PBE predicts that SiGe3N4O2 [No. 1] has an energy of mixing from Ge2N2O and Si2N2O in the Cmc21 structure of 2.425 meV/atom.